Simulation summary

formula  space group  case  theory  remark  result  experimental value
ordered Mg0.5Cd0.5S  C2/m, No. 12  -  DFT (PBEsol)  -  average volume per atom 23.9 Å3/atom  -
NbAl  Fd-3m  -  AM05  doubtful  average Fermi velocity 3.939 10⁵ m/s  -
scheelite-type O4ScV  -  -0.75% isotropic strain within the (001) plane  DFT (PBEsol)  -  minimum optical phonon frequency ω_min at the Γ point (imaginary modes negative) 171.5 cm-1; relative permittivity εr (electronic contribution, averaged over directions) 6.133; direction-averaged n(0) 2.477; extraordinary minus ordinary refractive index -0.174  -
WGe2  I4/mmm  +1% uniaxial strain along [110], other dimensions held  DFT (r2SCAN)  -  average distance from each atom to its closest neighbor 2.669 Å; shortest center-to-vertex distance in the W coordination polyhedron 2.699 Å; distance from W to its farthest first-shell neighbor 2.763 Å  -
AlBGa3Sb5  Imm2, No. 44  -  PET-OMAD-S (machine-learned potential)  -  Debye temperature derived from elastic moduli 268.3 K  -
VSnO2  R-3m  -  WC  -  electronic density of states near the Fermi level (within about 0.2 eV) 1.011 states/eV per atom; average Fermi velocity 1.994 10⁵ m/s; spin polarization ratio near the Fermi energy 89.99 %; largest atomic spin magnetic moment 1.628 μ_B  -
MgZnPb2As4  I-4  -  DFT (LDA)  -  E_f -0.02 eV atom⁻¹  -
rocksalt OSr  -  -  DFT (r2SCAN)  -  cell parameter a 5.160 Å; density 5.010 g cm⁻³; average distance from each atom to its closest neighbor 2.580 Å; average distance between Sr and its 6 nearest neighbours 2.580 Å  a = 5.16 Å (cubic), density = 4.99 g/cm³ (rock salt, 300 K, X-ray density)
MgScIrSi  F-43m  -  MACE-MPA-0 (machine-learned potential)  without LO-TO splitting  highest-frequency Γ mode without LO–TO splitting 328 cm-1  -
ordered K0.5Na0.5ZnBi  P4mm, No. 99  -  hybrid DFT (HSE06)  -  E_f -0.30 eV atom⁻¹  -
C3NbSi2  P6_3mc, No. 186  -  DFT (r2SCAN)  -  electronic density of states near the Fermi level (within about 0.4 eV) 0.308 states/eV per atom  -
CoPdAgIn  Pmmm  +4.5% shear strain between [001] and [010]  HISS  -  minimum optical phonon frequency ω_min at the Γ point (imaginary modes negative) 99.78 cm-1  -